Relaxed structures from a DFT study of HCHO adsorbed on Ir(111) precovered with 1.9 (Cp) per nm²

They can include metastable forms and reference structures, such as a clean host or a free molecule. Learned potentials proposed many of the starting structures, and made any amorphous part.

A slab (C16H17Ir150O), relaxed in rev-vdW-DF2 with the first 100 atoms held:
184
Lattice="13.643 0 0 -6.8215 11.8152 0 0 0 27.5" pbc="T T F"
Ir 1.364 0.788 6
Ir 4.093 0.788 6
Ir 6.821 0.788 6
Ir 9.55 0.788 6
Ir 12.279 0.788 6
Ir 0 3.151 6
Ir 2.729 3.151 6
Ir 5.457 3.151 6
Ir 8.186 3.151 6
Ir 10.914 3.151 6
Ir -1.364 5.514 6
Ir 1.364 5.514 6
Ir 4.093 5.514 6
Ir 6.822 5.514 6
Ir 9.55 5.514 6
Ir -2.729 7.877 6
Ir 0 7.877 6
Ir 2.729 7.877 6
Ir 5.457 7.877 6
Ir 8.186 7.877 6
Ir -4.093 10.24 6
Ir -1.364 10.24 6
Ir 1.364 10.24 6
Ir 4.093 10.24 6
Ir 6.822 10.24 6
Ir 0 0 8.228
Ir 2.729 0 8.228
Ir 5.457 0 8.228
Ir 8.186 0 8.228
Ir 10.914 0 8.228
Ir -1.364 2.363 8.228
Ir 1.364 2.363 8.228
Ir 4.093 2.363 8.228
Ir 6.822 2.363 8.228
Ir 9.55 2.363 8.228
Ir -2.729 4.726 8.228
Ir 0 4.726 8.228
Ir 2.729 4.726 8.228
Ir 5.457 4.726 8.228
Ir 8.186 4.726 8.228
Ir -4.093 7.089 8.228
Ir -1.364 7.089 8.228
Ir 1.364 7.089 8.228
Ir 4.093 7.089 8.228
Ir 6.821 7.089 8.228
Ir -5.457 9.452 8.228
Ir -2.729 9.452 8.228
Ir 0 9.452 8.228
Ir 2.729 9.452 8.228
Ir 5.457 9.452 8.228
Ir 0 1.575 10.456
Ir 2.729 1.575 10.456
Ir 5.457 1.575 10.456
Ir 8.186 1.575 10.456
Ir 10.914 1.575 10.456
Ir -1.364 3.938 10.456
Ir 1.364 3.938 10.456
Ir 4.093 3.938 10.456
Ir 6.822 3.938 10.456
Ir 9.55 3.938 10.456
Ir -2.729 6.301 10.456
Ir 0 6.301 10.456
Ir 2.729 6.301 10.456
Ir 5.457 6.301 10.456
Ir 8.186 6.301 10.456
Ir -4.093 8.665 10.456
Ir -1.364 8.665 10.456
Ir 1.364 8.665 10.456
Ir 4.093 8.665 10.456
Ir 6.821 8.665 10.456
Ir -5.457 11.027 10.456
Ir -2.729 11.027 10.456
Ir 0 11.027 10.456
Ir 2.729 11.027 10.456
Ir 5.457 11.027 10.456
Ir 1.364 0.788 12.684
Ir 4.093 0.788 12.684
Ir 6.821 0.788 12.684
Ir 9.55 0.788 12.684
Ir 12.279 0.788 12.684
Ir 0 3.151 12.684
Ir 2.729 3.151 12.684
Ir 5.457 3.151 12.684
Ir 8.186 3.151 12.684
Ir 10.914 3.151 12.684
Ir -1.364 5.514 12.684
Ir 1.364 5.514 12.684
Ir 4.093 5.514 12.684
Ir 6.822 5.514 12.684
Ir 9.55 5.514 12.684
Ir -2.729 7.877 12.684
Ir 0 7.877 12.684
Ir 2.729 7.877 12.684
Ir 5.457 7.877 12.684
Ir 8.186 7.877 12.684
Ir -4.093 10.24 12.684
Ir -1.364 10.24 12.684
Ir 1.364 10.24 12.684
Ir 4.093 10.24 12.684
Ir 6.822 10.24 12.684
Ir 8.185 0.009 14.902
Ir 10.92 0.016 14.903
Ir 1.371 2.36 14.9
Ir 4.089 2.355 14.904
Ir 6.826 2.362 14.903
Ir 9.554 2.369 14.91
Ir 12.266 2.36 14.905
Ir 0.028 4.71 14.94
Ir 2.735 4.736 14.888
Ir 8.197 4.725 14.913
Ir 10.906 4.721 14.91
Ir -4.088 7.091 14.897
Ir -1.357 7.103 14.911
Ir 1.369 7.097 14.893
Ir 4.103 7.095 14.909
Ir 6.806 7.08 14.907
Ir -5.451 9.446 14.903
Ir -0.012 9.445 14.906
Ir 5.444 9.442 14.907
Ir -2.722 9.451 14.912
Ir 2.742 9.455 14.91
Ir -6.819 11.813 14.887
Ir -4.074 11.802 14.903
Ir -1.375 11.806 14.9
Ir 5.441 4.729 14.958
Ir -1.327 3.953 17.049
Ir 1.353 8.68 17.047
Ir -5.485 11.047 17.046
Ir 0.019 11.046 17.045
Ir 2.727 11.021 17.047
Ir -0.009 1.559 17.062
Ir 2.713 1.56 17.127
Ir 5.473 1.578 17.059
Ir 4.077 3.935 17.094
Ir 6.81 3.943 17.059
Ir 1.369 3.976 17.145
Ir -2.728 6.293 17.055
Ir 0.004 6.305 17.07
Ir 2.721 6.334 17.116
Ir 8.199 6.311 17.065
Ir -4.115 8.65 17.145
Ir 6.847 8.686 17.05
Ir 5.478 11.052 17.065
Ir 8.162 1.565 17.158
Ir 10.934 1.561 17.281
Ir 9.544 3.966 17.281
Ir 5.481 6.296 17.29
Ir -1.341 8.641 17.283
Ir 4.093 8.711 17.27
Ir -2.734 11.05 17.257
O 2.705 3.683 18.854
C 2.705 2.283 19.087
C 8.679 1.862 19.202
C 3.213 6.61 19.179
C -3.605 8.954 19.191
C 10.06 1.29 19.28
C 11.026 2.354 19.32
C 8.877 3.345 19.281
C 10.282 3.645 19.32
C 4.597 6.05 19.281
C 5.552 7.123 19.324
C 3.396 8.091 19.268
C -2.225 8.382 19.279
C 4.798 8.408 19.316
C -1.261 9.448 19.317
C -3.41 10.436 19.26
C -2.006 10.739 19.307
H 1.79 1.991 19.63
H 3.619 1.999 19.637
H 10.242 0.292 19.684
H 8.105 4.001 19.687
H 4.776 5.057 19.691
H -2.041 7.387 19.687
H 2.614 8.744 19.66
H -4.187 11.096 19.651
H -1.586 11.646 19.742
H 7.912 1.42 19.85
H 12.022 2.267 19.756
H 10.708 4.548 19.76
H 2.43 6.143 19.788
H 6.545 7.046 19.77
H -4.376 8.515 19.838
H 5.212 9.317 19.754
H -0.269 9.365 19.761

A slab (C16H17Ir150O), relaxed in rev-vdW-DF2 with the first 100 atoms held:
184
Lattice="13.643 0 0 -6.8215 11.8152 0 0 0 27.5" pbc="T T F"
Ir 1.364 0.788 6
Ir 4.093 0.788 6
Ir 6.821 0.788 6
Ir 9.55 0.788 6
Ir 12.279 0.788 6
Ir 0 3.151 6
Ir 2.729 3.151 6
Ir 5.457 3.151 6
Ir 8.186 3.151 6
Ir 10.914 3.151 6
Ir -1.364 5.514 6
Ir 1.364 5.514 6
Ir 4.093 5.514 6
Ir 6.822 5.514 6
Ir 9.55 5.514 6
Ir -2.729 7.877 6
Ir 0 7.877 6
Ir 2.729 7.877 6
Ir 5.457 7.877 6
Ir 8.186 7.877 6
Ir -4.093 10.24 6
Ir -1.364 10.24 6
Ir 1.364 10.24 6
Ir 4.093 10.24 6
Ir 6.822 10.24 6
Ir 0 0 8.228
Ir 2.729 0 8.228
Ir 5.457 0 8.228
Ir 8.186 0 8.228
Ir 10.914 0 8.228
Ir -1.364 2.363 8.228
Ir 1.364 2.363 8.228
Ir 4.093 2.363 8.228
Ir 6.822 2.363 8.228
Ir 9.55 2.363 8.228
Ir -2.729 4.726 8.228
Ir 0 4.726 8.228
Ir 2.729 4.726 8.228
Ir 5.457 4.726 8.228
Ir 8.186 4.726 8.228
Ir -4.093 7.089 8.228
Ir -1.364 7.089 8.228
Ir 1.364 7.089 8.228
Ir 4.093 7.089 8.228
Ir 6.821 7.089 8.228
Ir -5.457 9.452 8.228
Ir -2.729 9.452 8.228
Ir 0 9.452 8.228
Ir 2.729 9.452 8.228
Ir 5.457 9.452 8.228
Ir 0 1.575 10.456
Ir 2.729 1.575 10.456
Ir 5.457 1.575 10.456
Ir 8.186 1.575 10.456
Ir 10.914 1.575 10.456
Ir -1.364 3.938 10.456
Ir 1.364 3.938 10.456
Ir 4.093 3.938 10.456
Ir 6.822 3.938 10.456
Ir 9.55 3.938 10.456
Ir -2.729 6.301 10.456
Ir 0 6.301 10.456
Ir 2.729 6.301 10.456
Ir 5.457 6.301 10.456
Ir 8.186 6.301 10.456
Ir -4.093 8.665 10.456
Ir -1.364 8.665 10.456
Ir 1.364 8.665 10.456
Ir 4.093 8.665 10.456
Ir 6.821 8.665 10.456
Ir -5.457 11.027 10.456
Ir -2.729 11.027 10.456
Ir 0 11.027 10.456
Ir 2.729 11.027 10.456
Ir 5.457 11.027 10.456
Ir 1.364 0.788 12.684
Ir 4.093 0.788 12.684
Ir 6.821 0.788 12.684
Ir 9.55 0.788 12.684
Ir 12.279 0.788 12.684
Ir 0 3.151 12.684
Ir 2.729 3.151 12.684
Ir 5.457 3.151 12.684
Ir 8.186 3.151 12.684
Ir 10.914 3.151 12.684
Ir -1.364 5.514 12.684
Ir 1.364 5.514 12.684
Ir 4.093 5.514 12.684
Ir 6.822 5.514 12.684
Ir 9.55 5.514 12.684
Ir -2.729 7.877 12.684
Ir 0 7.877 12.684
Ir 2.729 7.877 12.684
Ir 5.457 7.877 12.684
Ir 8.186 7.877 12.684
Ir -4.093 10.24 12.684
Ir -1.364 10.24 12.684
Ir 1.364 10.24 12.684
Ir 4.093 10.24 12.684
Ir 6.822 10.24 12.684
Ir 8.187 0.022 14.901
Ir 10.914 0.024 14.902
Ir 1.371 2.36 14.903
Ir 4.087 2.361 14.904
Ir 6.833 2.36 14.918
Ir 9.549 2.367 14.913
Ir 12.265 2.36 14.917
Ir -2.73 4.73 14.919
Ir 2.731 4.73 14.875
Ir 8.188 4.731 14.92
Ir -1.365 7.086 14.912
Ir 1.344 7.083 14.899
Ir 4.114 7.083 14.898
Ir 6.821 7.086 14.911
Ir 9.551 7.081 14.917
Ir -2.716 9.441 14.916
Ir -0.017 9.442 14.899
Ir 5.476 9.444 14.902
Ir 8.174 9.441 14.914
Ir 2.726 9.458 14.902
Ir -6.82 11.812 14.882
Ir -4.094 11.807 14.881
Ir -1.362 11.812 14.882
Ir 0.019 4.731 14.954
Ir 5.437 4.729 14.955
Ir -1.33 3.916 17.047
Ir 6.788 3.917 17.045
Ir 2.728 6.332 17.04
Ir -4.094 8.704 17.039
Ir 1.391 8.692 17.043
Ir 4.065 8.692 17.041
Ir 2.73 10.999 17.042
Ir 5.456 1.55 17.067
Ir -0.002 1.551 17.067
Ir 9.548 3.946 17.142
Ir 1.392 3.96 17.112
Ir 4.062 3.958 17.121
Ir -2.735 6.307 17.138
Ir 8.191 6.306 17.137
Ir -0.021 11.044 17.065
Ir 5.473 11.044 17.06
Ir -5.455 11.056 17.072
Ir -2.731 11.059 17.067
Ir 2.724 1.539 17.178
Ir 8.15 1.568 17.281
Ir 10.945 1.565 17.284
Ir 0.018 6.3 17.273
Ir 5.436 6.298 17.272
Ir -1.377 8.712 17.278
Ir 6.828 8.712 17.279
O 2.728 3.729 18.856
C 2.721 2.33 19.11
C 9.547 3.369 19.194
C -2.231 6.598 19.191
C 7.684 6.598 19.189
C 8.803 1.089 19.315
C 10.293 1.089 19.316
C 8.361 2.457 19.277
C 10.733 2.458 19.279
C -0.847 6.032 19.271
C 6.3 6.031 19.269
C 0.114 7.101 19.311
C 5.339 7.101 19.308
C -2.04 8.082 19.274
C 7.494 8.081 19.273
C -0.635 8.389 19.314
C 6.089 8.389 19.313
H 3.632 2.043 19.661
H 1.803 2.054 19.656
H 7.407 2.79 19.69
H 11.686 2.793 19.691
H -0.651 5.038 19.679
H 6.105 5.038 19.677
H 1.109 7.014 19.749
H 4.345 7.014 19.748
H -2.808 8.739 19.683
H 8.263 8.738 19.683
H 8.232 0.271 19.756
H 10.865 0.273 19.758
H -2.99 6.157 19.849
H 8.444 6.155 19.846
H -0.217 9.293 19.755
H 5.671 9.293 19.757
H 9.546 4.247 19.853

A slab (C16H17Ir150O), relaxed in rev-vdW-DF2 with the first 100 atoms held:
184
Lattice="13.643 0 0 -6.8215 11.8152 0 0 0 27.5" pbc="T T F"
Ir 1.364 0.788 6
Ir 4.093 0.788 6
Ir 6.821 0.788 6
Ir 9.55 0.788 6
Ir 12.279 0.788 6
Ir 0 3.151 6
Ir 2.729 3.151 6
Ir 5.457 3.151 6
Ir 8.186 3.151 6
Ir 10.914 3.151 6
Ir -1.364 5.514 6
Ir 1.364 5.514 6
Ir 4.093 5.514 6
Ir 6.822 5.514 6
Ir 9.55 5.514 6
Ir -2.729 7.877 6
Ir 0 7.877 6
Ir 2.729 7.877 6
Ir 5.457 7.877 6
Ir 8.186 7.877 6
Ir -4.093 10.24 6
Ir -1.364 10.24 6
Ir 1.364 10.24 6
Ir 4.093 10.24 6
Ir 6.822 10.24 6
Ir 0 0 8.228
Ir 2.729 0 8.228
Ir 5.457 0 8.228
Ir 8.186 0 8.228
Ir 10.914 0 8.228
Ir -1.364 2.363 8.228
Ir 1.364 2.363 8.228
Ir 4.093 2.363 8.228
Ir 6.822 2.363 8.228
Ir 9.55 2.363 8.228
Ir -2.729 4.726 8.228
Ir 0 4.726 8.228
Ir 2.729 4.726 8.228
Ir 5.457 4.726 8.228
Ir 8.186 4.726 8.228
Ir -4.093 7.089 8.228
Ir -1.364 7.089 8.228
Ir 1.364 7.089 8.228
Ir 4.093 7.089 8.228
Ir 6.821 7.089 8.228
Ir -5.457 9.452 8.228
Ir -2.729 9.452 8.228
Ir 0 9.452 8.228
Ir 2.729 9.452 8.228
Ir 5.457 9.452 8.228
Ir 0 1.575 10.456
Ir 2.729 1.575 10.456
Ir 5.457 1.575 10.456
Ir 8.186 1.575 10.456
Ir 10.914 1.575 10.456
Ir -1.364 3.938 10.456
Ir 1.364 3.938 10.456
Ir 4.093 3.938 10.456
Ir 6.822 3.938 10.456
Ir 9.55 3.938 10.456
Ir -2.729 6.301 10.456
Ir 0 6.301 10.456
Ir 2.729 6.301 10.456
Ir 5.457 6.301 10.456
Ir 8.186 6.301 10.456
Ir -4.093 8.665 10.456
Ir -1.364 8.665 10.456
Ir 1.364 8.665 10.456
Ir 4.093 8.665 10.456
Ir 6.821 8.665 10.456
Ir -5.457 11.027 10.456
Ir -2.729 11.027 10.456
Ir 0 11.027 10.456
Ir 2.729 11.027 10.456
Ir 5.457 11.027 10.456
Ir 1.364 0.788 12.684
Ir 4.093 0.788 12.684
Ir 6.821 0.788 12.684
Ir 9.55 0.788 12.684
Ir 12.279 0.788 12.684
Ir 0 3.151 12.684
Ir 2.729 3.151 12.684
Ir 5.457 3.151 12.684
Ir 8.186 3.151 12.684
Ir 10.914 3.151 12.684
Ir -1.364 5.514 12.684
Ir 1.364 5.514 12.684
Ir 4.093 5.514 12.684
Ir 6.822 5.514 12.684
Ir 9.55 5.514 12.684
Ir -2.729 7.877 12.684
Ir 0 7.877 12.684
Ir 2.729 7.877 12.684
Ir 5.457 7.877 12.684
Ir 8.186 7.877 12.684
Ir -4.093 10.24 12.684
Ir -1.364 10.24 12.684
Ir 1.364 10.24 12.684
Ir 4.093 10.24 12.684
Ir 6.822 10.24 12.684
Ir 0.016 0.001 14.922
Ir 5.456 0.007 14.903
Ir 8.19 0.014 14.903
Ir -1.364 2.36 14.9
Ir 1.354 2.356 14.901
Ir 4.097 2.361 14.903
Ir 6.824 2.368 14.911
Ir 9.535 2.36 14.898
Ir -2.709 4.714 14.926
Ir -0.021 4.729 14.936
Ir 2.729 4.735 14.892
Ir 5.477 4.724 14.913
Ir 8.178 4.724 14.9
Ir -4.087 7.105 14.914
Ir -1.351 7.086 14.899
Ir 1.363 7.09 14.911
Ir 4.087 7.088 14.901
Ir 6.826 7.095 14.897
Ir -2.741 9.446 14.91
Ir 0.009 9.447 14.905
Ir 2.709 9.442 14.915
Ir -5.453 9.455 14.915
Ir 5.467 9.451 14.901
Ir -4.106 11.811 14.899
Ir 4.096 11.808 14.883
Ir 10.886 1.54 17.045
Ir 1.409 3.922 17.034
Ir 4.076 3.953 17.049
Ir 9.573 3.952 17.041
Ir -1.378 8.675 17.041
Ir -2.707 11.044 17.046
Ir -0.005 11.017 17.045
Ir 5.428 11.049 17.05
Ir 2.723 1.592 17.07
Ir -2.737 6.297 17.064
Ir 2.761 6.294 17.146
Ir 5.46 6.317 17.069
Ir 8.186 6.291 17.053
Ir 4.117 8.684 17.057
Ir 6.795 8.652 17.147
Ir 2.745 11.038 17.07
Ir -0.01 1.615 17.186
Ir 5.429 1.564 17.156
Ir -1.375 3.933 17.181
Ir -0.009 6.299 17.242
Ir 8.196 1.557 17.273
Ir 6.815 3.966 17.272
Ir -4.073 8.645 17.281
Ir 1.374 8.695 17.278
Ir -5.466 11.057 17.258
O -1.051 3.485 19.126
C 5.956 1.867 19.199
C -0.435 2.237 19.173
C 2.238 6.588 19.19
C 7.309 8.954 19.193
C 7.338 1.296 19.277
C 8.304 2.361 19.313
C 6.153 3.35 19.274
C 7.558 3.651 19.312
C 0.865 6.003 19.255
C -0.109 7.056 19.302
C 2.031 8.068 19.276
C 0.621 8.355 19.314
C 8.691 8.387 19.278
C -3.99 9.456 19.316
C 7.5 10.437 19.262
C -4.739 10.744 19.308
H 12.534 1.48 19.62
H 0.659 4.994 19.617
H 7.524 0.301 19.683
H 0.524 2.288 19.727
H 9.302 2.279 19.743
H 5.38 4.007 19.676
H 7.983 4.555 19.749
H -1.104 6.943 19.734
H 8.876 7.392 19.686
H 2.796 8.73 19.684
H 6.723 11.093 19.656
H -4.324 11.653 19.744
H 5.19 1.427 19.849
H 3.011 6.146 19.831
H 6.538 8.512 19.835
H 0.188 9.254 19.757
H -2.997 9.376 19.76

A slab (C16H17Ir150O), relaxed in rev-vdW-DF2 with the first 100 atoms held:
184
Lattice="13.643 0 0 -6.8215 11.8152 0 0 0 27.5" pbc="T T F"
Ir 1.364 0.788 6
Ir 4.093 0.788 6
Ir 6.821 0.788 6
Ir 9.55 0.788 6
Ir 12.279 0.788 6
Ir 0 3.151 6
Ir 2.729 3.151 6
Ir 5.457 3.151 6
Ir 8.186 3.151 6
Ir 10.914 3.151 6
Ir -1.364 5.514 6
Ir 1.364 5.514 6
Ir 4.093 5.514 6
Ir 6.822 5.514 6
Ir 9.55 5.514 6
Ir -2.729 7.877 6
Ir 0 7.877 6
Ir 2.729 7.877 6
Ir 5.457 7.877 6
Ir 8.186 7.877 6
Ir -4.093 10.24 6
Ir -1.364 10.24 6
Ir 1.364 10.24 6
Ir 4.093 10.24 6
Ir 6.822 10.24 6
Ir 0 0 8.228
Ir 2.729 0 8.228
Ir 5.457 0 8.228
Ir 8.186 0 8.228
Ir 10.914 0 8.228
Ir -1.364 2.363 8.228
Ir 1.364 2.363 8.228
Ir 4.093 2.363 8.228
Ir 6.822 2.363 8.228
Ir 9.55 2.363 8.228
Ir -2.729 4.726 8.228
Ir 0 4.726 8.228
Ir 2.729 4.726 8.228
Ir 5.457 4.726 8.228
Ir 8.186 4.726 8.228
Ir -4.093 7.089 8.228
Ir -1.364 7.089 8.228
Ir 1.364 7.089 8.228
Ir 4.093 7.089 8.228
Ir 6.821 7.089 8.228
Ir -5.457 9.452 8.228
Ir -2.729 9.452 8.228
Ir 0 9.452 8.228
Ir 2.729 9.452 8.228
Ir 5.457 9.452 8.228
Ir 0 1.575 10.456
Ir 2.729 1.575 10.456
Ir 5.457 1.575 10.456
Ir 8.186 1.575 10.456
Ir 10.914 1.575 10.456
Ir -1.364 3.938 10.456
Ir 1.364 3.938 10.456
Ir 4.093 3.938 10.456
Ir 6.822 3.938 10.456
Ir 9.55 3.938 10.456
Ir -2.729 6.301 10.456
Ir 0 6.301 10.456
Ir 2.729 6.301 10.456
Ir 5.457 6.301 10.456
Ir 8.186 6.301 10.456
Ir -4.093 8.665 10.456
Ir -1.364 8.665 10.456
Ir 1.364 8.665 10.456
Ir 4.093 8.665 10.456
Ir 6.821 8.665 10.456
Ir -5.457 11.027 10.456
Ir -2.729 11.027 10.456
Ir 0 11.027 10.456
Ir 2.729 11.027 10.456
Ir 5.457 11.027 10.456
Ir 1.364 0.788 12.684
Ir 4.093 0.788 12.684
Ir 6.821 0.788 12.684
Ir 9.55 0.788 12.684
Ir 12.279 0.788 12.684
Ir 0 3.151 12.684
Ir 2.729 3.151 12.684
Ir 5.457 3.151 12.684
Ir 8.186 3.151 12.684
Ir 10.914 3.151 12.684
Ir -1.364 5.514 12.684
Ir 1.364 5.514 12.684
Ir 4.093 5.514 12.684
Ir 6.822 5.514 12.684
Ir 9.55 5.514 12.684
Ir -2.729 7.877 12.684
Ir 0 7.877 12.684
Ir 2.729 7.877 12.684
Ir 5.457 7.877 12.684
Ir 8.186 7.877 12.684
Ir -4.093 10.24 12.684
Ir -1.364 10.24 12.684
Ir 1.364 10.24 12.684
Ir 4.093 10.24 12.684
Ir 6.822 10.24 12.684
Ir 5.457 0.011 14.908
Ir 8.201 0.005 14.933
Ir 10.913 0.001 14.904
Ir 4.107 2.348 14.916
Ir -1.357 2.359 14.886
Ir 1.365 2.359 14.891
Ir 6.821 2.358 14.907
Ir 9.535 2.351 14.905
Ir -2.729 4.727 14.886
Ir 0.003 4.748 14.909
Ir 2.729 4.734 14.9
Ir 5.462 4.722 14.899
Ir 8.178 4.724 14.9
Ir -4.09 7.106 14.912
Ir -1.353 7.083 14.896
Ir 1.365 7.093 14.908
Ir 4.088 7.088 14.892
Ir 6.823 7.101 14.905
Ir -2.74 9.447 14.904
Ir 0.013 9.448 14.905
Ir -5.457 9.456 14.917
Ir 2.718 9.47 14.939
Ir 5.466 9.465 14.923
Ir -6.809 11.8 14.936
Ir -4.1 11.809 14.896
Ir 10.935 1.631 17.048
Ir 4.122 8.624 17.037
Ir -1.374 8.667 17.032
Ir -2.721 11.035 17.041
Ir -0.026 11.008 17.04
Ir -0.006 1.595 17.079
Ir 2.706 1.594 17.067
Ir -1.373 3.928 17.077
Ir 1.358 3.902 17.054
Ir 4.067 3.948 17.052
Ir 6.819 3.969 17.144
Ir 9.577 3.957 17.052
Ir -2.729 6.275 17.059
Ir 2.753 6.276 17.146
Ir 5.456 6.296 17.07
Ir 8.188 6.275 17.057
Ir 2.736 11.026 17.133
Ir 8.204 1.586 17.244
Ir 1.357 8.672 17.245
Ir 6.801 8.659 17.169
Ir 5.396 11.04 17.168
Ir 5.424 1.577 17.271
Ir -0.021 6.272 17.272
Ir -4.073 8.624 17.252
Ir -5.465 11.055 17.277
O 3.206 11.032 19.1
C 6.815 3.382 19.192
C 2.24 6.593 19.189
C 7.379 8.981 19.208
C 4.594 11.059 19.154
C 6.092 1.1 19.31
C 7.58 1.111 19.298
C 5.636 2.464 19.272
C 8.005 2.482 19.264
C 0.863 6.014 19.275
C -0.106 7.075 19.312
C 2.04 8.073 19.252
C 0.634 8.369 19.298
C 8.733 8.351 19.262
C -3.894 9.371 19.29
C -5.996 10.457 19.293
C -4.579 10.689 19.301
H 11.776 0.172 19.642
H 8.88 7.341 19.649
H 2.798 8.763 19.628
H 8.19 0.299 19.7
H 4.679 2.796 19.679
H 8.966 2.826 19.652
H 0.685 5.016 19.676
H -2.898 9.239 19.714
H 0.218 9.278 19.735
H 4.979 10.161 19.676
H -4.115 11.582 19.722
H 5.53 0.276 19.752
H 6.809 4.274 19.83
H 3.016 6.156 19.829
H -1.099 6.98 19.755
H 6.949 11.148 19.759
H 6.609 8.563 19.87
